DFT results

The etch step *OH + *OH → *O + H2O(g) (H2O forming from OH and a neighbouring OH; once the site has reacted with 2 HCl) on clean anatase TiO2(001) (1.28 nm² surface cell) was studied in r2SCAN+rVV10 (remark: the reference surface relaxed to a lower form; the saddle covers only a later part of the step; the surface is metastable, as it has a lower form), where its Bader charge of the reacting H atom in the activated complex equals 0.64 e.

Within r2SCAN+rVV10, the etch step (*C)2(*CH)CH + H(g) → (*C)2CH2 + *CH• (H• breaking the C-C dimer bond) on diamond(100)-(2×1), with one H on each dimer atom (1.01 nm² cell) is found to have a Bader charge of the reacting H atom in the activated complex of -0.08 e.

Within r2SCAN+rVV10, the reaction O-H* + GaEt3 → O-GaEt2* + C2H6 (first ligand exchange) on a-InGaZnO4 (6.9 OH/nm²) (1.16 nm² supercell) (remark: one patch of a glass that a learned potential made; charges from the smooth valence density) is found to have an atoms-in-molecules (Bader) charge on the reacting hydrogen in the activated complex of 0.42 e, an atoms-in-molecules (Bader) charge on the reacting gallium in the activated complex of 1.38 e and an atoms-in-molecules (Bader) charge on the reacting carbon in the activated complex of -0.35 e.

The reaction O-H* + Hf(NEtMe)4 → O-Hf(NEtMe)3* + HNEtMe (first ligand exchange) on hydroxylated monoclinic HfO2(-111), with 2.3 terminal OH, 2.3 bridging OH and 2.3 H2O per nm² (1.31 nm² cell) was studied in r2SCAN+rVV10 (remark: charges from the smooth valence density), where its atoms-in-molecules (Bader) charge on the reacting hydrogen in the activated complex equals 0.60 e, its atoms-in-molecules (Bader) charge on the reacting hafnium in the activated complex equals 2.43 e and its atoms-in-molecules (Bader) charge on the reacting nitrogen in the activated complex equals -1.27 e.

The reaction N-H* + N-Ti(NH2)3* → (N)2Ti(NH2)2* + NH3 (condensation; following N-H* + TiCl4 → N-TiCl3* + HCl and then N-TiCl3* + NH3 → N-TiCl2(NH2)* + HCl and then N-TiCl2(NH2)* + NH3 → N-TiCl(NH2)2* + HCl and then N-TiCl(NH2)2* + NH3 → N-Ti(NH2)3* + HCl; the grafted Ti is bonded to one NH and one NH2 of the surface) on AlN(10-10) with NH2 and H coadsorbed on all surface Al and N sites, respectively (one per site) (0.93 nm² supercell) was studied in r2SCAN+rVV10 (remark: charges from the smooth valence density), where its atoms-in-molecules (Bader) charge on the reacting hydrogen in the activated complex equals 0.48 e and its atoms-in-molecules (Bader) charge on the reacting titanium in the activated complex equals 2.15 e.